At the HSE06 on r2SCAN geometries level, an O atom (bonded to 2 In and 1 Ga; 3.19 Å from the defect) at an O vacancy (charge +2; the missing O was bonded to 2 In, 1 Ga and 1 Zn; nearest metals In at 2.3 Å, Zn at 2.5 Å, In at 3.0 Å, Ga at 3.3 Å and Ga at 3.4 Å) in a-InGaZnO₄ cooled at a rate of 270 × 10¹² K/s (remark: such values missed their lab check; a learned potential made the glass; includes a lasting rearrangement of the glass) shows a NQCC C_Q for ¹⁷O of 6.24 MHz. According to r²SCAN, an O atom (bonded to 1 In and 3 Zn; 3.97 Å from the defect) at an O vacancy holding one H (charge -1; as H on metal; the missing O was bonded to 1 In, 1 Ga and 2 Zn; nearest metals Zn at 1.6 Å, In at 1.6 Å, Zn at 2.1 Å, Zn at 2.4 Å and Ga at 2.9 Å) in a-InGaZnO (In:Ga:Zn = 1:1:4) (remark: such values missed their lab check; a learned potential made the glass; it may ionize in a larger cell; metals trap two of the electrons, and in HSE06 such forms are almost never as stable as charge +1) has a NQCC C_Q for ¹⁷O of 1.89 MHz and an EFG asymmetry parameter η of 0.76. At the HSE06 on r2SCAN geometries level, an O atom (bonded to 2 In and 2 Zn; 3.81 Å from the defect) at interstitial H (charge +1; as a hydroxyl; nearest metals Zn at 2.4 Å, Zn at 2.6 Å, Zn at 2.6 Å, In at 2.7 Å and In at 2.8 Å) in amorphous oxide of In and Zn in the atomic ratio 1:2 (remark: such values missed their lab check; a learned potential made the glass) shows a NQCC C_Q for ¹⁷O of 2.42 MHz. According to HSE06 on r2SCAN geometries, an O atom (bonded to 2 In, 1 Ga and 1 Zn; 3.40 Å from the defect) at interstitial H (charge -1; as a hydroxyl; nearest metals Ga at 2.3 Å, In at 2.4 Å, Zn at 2.7 Å, In at 2.7 Å and Zn at 2.8 Å) in a-InGaZnO (In:Ga:Zn = 2:1:2) (remark: such values missed their lab check; a learned potential made the glass; it may ionize in a larger cell; metals trap two of the electrons, and in HSE06 such forms are almost never as stable as charge +1; the sign means little, as η is near 1) has a NQCC C_Q for ¹⁷O of 1.20 MHz. At the HSE06 on r2SCAN geometries level, an O atom (bonded to 1 In and 3 Zn; 3.85 Å from the defect) at interstitial H (charge -1; as a hydroxyl; nearest metals Zn at 2.2 Å, Zn at 2.3 Å, In at 2.5 Å, In at 2.6 Å and In at 2.6 Å) in amorphous In-Zn oxide (In:Zn = 1:3) (remark: such values missed their lab check; a learned potential made the glass; it may ionize in a larger cell; metals trap two of the electrons, and in HSE06 such forms are almost never as stable as charge +1; includes a lasting rearrangement of the glass) shows a NQCC C_Q for ¹⁷O of 2.16 MHz. According to r²SCAN, an O atom (bonded to 3 In and 1 Ga; 3.33 Å from the defect) at interstitial H (charge +1; as a hydroxyl; nearest metals In at 2.6 Å, Ga at 2.6 Å, In at 2.7 Å, Ga at 2.8 Å and In at 2.8 Å) in a-InGaZnO (In:Ga:Zn = 2:1:1) (remark: such values missed their lab check; a learned potential made the glass; the sign means little, as η is near 1) has a NQCC C_Q for ¹⁷O of -1.50 MHz and an EFG asymmetry parameter η of 0.93. At the LAK on r2SCAN geometries level, an O atom (bonded to 3 Ga; 3.76 Å from the defect) at interstitial H (charge -1; as a hydroxyl; nearest metals Ga at 2.5 Å, Ga at 2.5 Å, Ga at 2.8 Å, Ga at 3.0 Å and Ga at 3.0 Å) in amorphous-phase Ga₂O₃ (remark: such values missed their lab check; a learned potential made the glass; metals trap two of the electrons, and in HSE06 such forms are almost never as stable as charge +1; includes a lasting rearrangement of the glass) shows a NQCC C_Q for ¹⁷O of 2.70 MHz. According to HSE06 on r2SCAN geometries, an O atom (bonded to 3 Ga at 1.86 to 1.92 Å) in a-InGaZnO (In:Ga:Zn = 2:3:1) (defect-free quenched configuration #1) (remark: such values missed their lab check; a learned potential made the glass) has a NQCC C_Q for ¹⁷O of 6.78 MHz. At the HSE06 on r2SCAN geometries level, an O atom (bonded to 3 In and 1 Zn; 3.07 Å from the defect) at interstitial H (charge -1; as a hydroxyl; nearest metals In at 2.6 Å, Ga at 2.7 Å, In at 2.7 Å, In at 3.1 Å and Zn at 3.2 Å) in a-InGaZnO (In:Ga:Zn = 10:1:1) (remark: such values missed their lab check; a learned potential made the glass; metals trap two of the electrons, and in HSE06 such forms are almost never as stable as charge +1; includes a lasting rearrangement of the glass) shows a NQCC C_Q for ¹⁷O of -1.79 MHz. At the LAK on r2SCAN geometries level, an O atom (bonded to 3 In and 1 Ga; 3.90 Å from the defect) at an O vacancy holding two H (charge +2; as one H on metal and a hydroxyl; the missing O was bonded to 2 In, 1 Ga and 1 Zn; nearest metals Ga at 1.9 Å, Zn at 2.4 Å, In at 2.7 Å, In at 3.0 Å and In at 3.7 Å) in a-InGaZnO (In:Ga:Zn = 3:2:1) (remark: such values missed their lab check; a learned potential made the glass) shows a NQCC C_Q for ¹⁷O of 2.90 MHz. At the r²SCAN level, an O atom (bonded to 4 In; 2.82 Å from the defect) at interstitial H (charge -1; as a hydroxyl; nearest metals In at 2.6 Å, In at 2.7 Å, In at 2.8 Å, In at 2.9 Å and In at 2.9 Å) in amorphous-phase In₂O₃ (remark: such values missed their lab check; a learned potential made the glass; it may ionize in a larger cell; metals trap two of the electrons, and in HSE06 such forms are almost never as stable as charge +1; includes a lasting rearrangement of the glass) shows a NQCC C_Q for ¹⁷O of -1.61 MHz and an EFG asymmetry parameter η of 0.55. According to LAK on r2SCAN geometries, an O atom (bonded to 4 Zn; 3.39 Å from the defect) at interstitial H (charge +1; as a hydroxyl; nearest metals Ga at 2.3 Å, Zn at 2.4 Å, Zn at 2.5 Å, Zn at 2.6 Å and In at 3.1 Å) in a-InGaZnO (In:Ga:Zn = 1:1:2) (remark: such values missed their lab check; a learned potential made the glass; the sign means little, as η is near 1) has a NQCC C_Q for ¹⁷O of 2.28 MHz.